Simulation summary

| Compound | System | Method | Remark | Result |
|---|---|---|---|---|
| N-doped amorphous In-Zn-O (one N_O, In:Zn = 2:1) | at an O site originally bonded to Zn at 1.96 Å, Zn at 2.04 Å, In at 2.13 Å, In at 2.20 Å | HISS | a learned potential made the glass; not checked against measurements, and a related check on crystals missed; a single hole may be bound too weakly; one site in one model | transition level below conduction band (+1/0) 0.80 eV; transition level below conduction band (0/-1) 1.12 eV; transition level above valence band (+1/0) 2.03 eV; transition level above valence band (0/-1) 1.72 eV |
| neutral H loss channel in DEA to gaseous AlH(NH3) leaving Al(NH3)⁻ as a loosely bound complex | - | ωB97M-V//ωB97X-D3(BJ) | not checked against measurements | thermochemical threshold energy at 0 K 3.10 eV |
| F_O in amorphous In-Ga-Zn-O (In:Ga:Zn = 1:3:6) | at an O site originally bonded to Ga at 1.84 Å, Zn at 1.99 Å, Zn at 2.01 Å, Zn at 2.07 Å | HSE06 (relaxed in HSE06) | a learned potential made the glass; not checked against measurements; one site in one model | transition level below conduction band (+1/-1) -0.51 eV |
| the reaction cyclo[C(CC)CHCHCHCHCH]* → cyclo[C(CC)CCHCHCHCH]* + H* on Ru(10-15) | - | rev-vdW-DF2 | - | C-H distance in the transition state (breaking bond) 1.52 Å; magnitude of the transition state's imaginary frequency (rigid slab) 813 cm-1; net Bader charge on the adsorbate in the transition state -1.24 e; zero-point correction to the forward barrier -0.14 eV |